DFT results

Within PBEsol, the band of the umbrella of CH3 bonded to C (one mode per cell) at the reacting site before the step O-H* + O-ZnEt* → (O)2Zn* + C2H6 (earlier: ZnEt2 binds at O-H and loses Et as C2H6) on amorphous InGaZnO4 slab bearing 6.9 OH per square nanometer of surface (1.2 nm² surface cell) (remark: not checked against measurements; one small patch, and a learned potential made the glass) is found to have a per-cell infrared absorption intensity for light polarized normal to the surface of 2.0 km/mol.
The band of the C-C stretch of CH3 bonded to C (one mode per cell) at the reacting site before the step Et* + H* → C2H6 (earlier: C2H6 dissociates at a bond to H) on bare ruthenium (0001) substrate (1.0 nm² surface cell) was studied in r2SCAN+rVV10 (remark: not checked against measurements), where its per-cell infrared absorption intensity for light polarized normal to the surface equals 0.7 km/mol.
Within r2SCAN+rVV10, the band of the torsion of OH bonded to Si (2 modes per cell) at the reacting site after the step O-H* + MoCl5 → O-MoCl4* + HCl on hydroxylated α-cristobalite SiO2(101) (single silanols, 4.9 OH/nm²) (1.6 nm² surface cell) (remark: not checked against measurements; the product may have lower forms; less sure, as it couples to atoms that were held) is found to have a per-cell infrared absorption intensity for light polarized normal to the surface of 6.6 km/mol.
The band of the torsion of OH bonded to Ga (the highest in wavenumber of 3 such; one mode per cell) at the reacting site after the step O-H* + MoO2Cl2 → O-MoO2Cl* + HCl on OH/H-terminated GaAs(110) (one OH on each surface Ga, one H on each surface As) (1.4 nm² surface cell) was studied in rev-vdW-DF2 (remark: not checked against measurements; the product may have lower forms), where its per-cell infrared absorption intensity for light polarized normal to the surface equals 11 km/mol.
The band of the antisymmetric Ge-H stretch of GeH3 bonded to Ge (2 modes per cell) at the reacting site after the step GeH4(g) → GeH3* + H* (at the two atoms of one dimer (bare Ge and bare Ge)) on (2×1) Si(001) with H termination everywhere else (2.4 nm² surface cell) was studied in r2SCAN+rVV10 (remark: not checked against measurements; the product may have lower forms), where its per-cell infrared absorption intensity for light polarized normal to the surface equals 25 km/mol.
The band of the C-H stretch of CH2 bonded to two C (the higher in wavenumber of 2 such; one mode per cell) at the reacting site after the step Ru(chd)(CO)3 → Ru(chd)(CO)2* + CO (chd = 1,3-cyclohexadiene) on β-Si3N4(0001) (NH2: 6.0 nm⁻², NH: 6.0 nm⁻²) (1.5 nm² surface cell) was studied in r2SCAN+rVV10 (remark: not checked against measurements; the product may have lower forms), where its per-cell infrared absorption intensity for light polarized normal to the surface equals 9.3 km/mol.
The band of the bend of OH bonded to three Al (the higher in wavenumber of 2 such; one mode per cell) at the reacting site before the step O-H* + HfCl4 → O-HfCl3* + HCl on amorphous Al2O3 slab bearing 7.2 OH per square nanometer of surface (1.1 nm² surface cell) was studied in r2SCAN+rVV10 (remark: not checked against measurements; one small patch, and a learned potential made the glass; other bonds also changed, which the equation doesn't show), where its per-cell infrared absorption intensity for light polarized normal to the surface equals 0.0 km/mol.
Within rev-vdW-DF2, the band of the Mo-C stretch of CH bonded to two C and Mo (mixed with the symmetric Mo-C stretch of CH bonded to two C and two Mo; one mode per cell) at the reacting site after the step C5H5* → C5H4* + H* (earlier: Cp is adsorbed alone) on bare molybdenum (110) substrate (1.1 nm² surface cell) (remark: not checked against measurements; the product may have lower forms) is found to have a per-cell infrared absorption intensity for light polarized normal to the surface of 0.4 km/mol.
The band of the S-H stretch of weakly hydrogen-bonded SH bonded to Ge (2 modes per cell) at the reacting site before the step S-H* + MoO2Cl2 → S-MoO2Cl* + HCl on Ge(100)-(2×1) surface made up of H–Ge–Ge–SH dimers with all SH groups on one side of the row (1.3 nm² surface cell) was studied in PBEsol (remark: not checked against measurements; rough, from few k-points), where its IR intensity per cell summed over both in-plane directions equals 430 km/mol.
The band of the Hf-O stretch of OH bonded to two Hf (mixed with the bend of OH bonded to two Hf; the higher in wavenumber of 2 such; one mode per cell) at the reacting site after the step O-H* + HfBr4 → O-HfBr3* + HBr on hydroxylated monoclinic HfO2(-111) slab carrying 2.3 bridging and 2.3 terminal OH groups per square nanometer (1.3 nm² surface cell) was studied in rev-vdW-DF2 (remark: not checked against measurements; the product may have lower forms; less sure, as it couples to atoms that were held), where its per-cell infrared absorption intensity for light polarized normal to the surface equals 0.2 km/mol.